Computed values

Task: estimate the r2SCAN ΔSCF on HSE06 geometries result for a Si atom (bonded to 4 N at 1.72 to 1.94 Å; 0.0 Å from the defect's centre; 0.6 Å into the amorphous Si3N4 from the interface at the N face (000-1) of GaN) at a Si dangling bond (backed by three N) (charge +1; 0.6 Å into the amorphous Si3N4 from the interface at the N face (000-1) of GaN) in a stack of Si3N4 on the polar faces of GaN (remark: atoms' shifts narrowly missed their lab check; one small model of the interface; the frozen core made Si's shifts 12% too large in test molecules).
Answer: defect-induced shift in the Si 2p binding energy of the same atom 0.97 eV

Task: estimate the HSE06 ΔSCF result for a Si atom (bonded to 1 F at 1.61 Å, 2 Si at 2.34 to 2.35 Å and 1 Ge at 2.35 Å; bonded to the added F; 0.9 Å into the Si0.75Ge0.25 from the interface) at a Si dangling bond (backed by two Si and one Ge) with added F (charge 0; 0.3 Å into the Si0.75Ge0.25 from the interface) in a stack of SiO$_{2}$/Si$_{0.75}$Ge$_{0.25}$(110) strained to Si (remark: atoms' shifts narrowly missed their lab check; one small model of the interface; the frozen core made Si's shifts 12% too large in test molecules).
Answer: defect-induced shift in the Si 2p binding energy of the same atom 1.03 eV

Task: estimate the r2SCAN ΔSCF on HSE06 geometries result for a Si atom (bonded to 1 H at 1.83 Å and 4 C at 1.89 to 1.94 Å; bonded to the added H; 3.8 Å into the 4H-SiC from the interface) at interstitial H (charge -1; 3.7 Å into the 4H-SiC from the interface) in a stack of nitrided SiO2 on 4H-SiC(11-20) (remark: atoms' shifts narrowly missed their lab check; one small model of the interface; the frozen core made Si's shifts 12% too large in test molecules).
Answer: defect-induced shift in the Si 2p binding energy of the same atom -0.59 eV

Task: estimate the r2SCAN ΔSCF result for a pair made of a silicon antisite on the hafnium site and a missing oxygen atom in zircon-type HfSiO$_{4}$ (charge 0, atom: Si with 5 O at 1.71 to 1.92 Å and 1 Si at 2.54 Å, part of the defect) (remark: such values missed their lab check; the frozen core may make Si's shifts 10 to 20% too large).
Answer: change in silicon 2p binding energy from its perfect-crystal value 2.08 eV, initial-state contribution to the Si 2p core-level shift relative to the perfect crystal 2.70 eV and final-state term of the Si 2p CLS (referenced to the defect-free bulk) -0.62 eV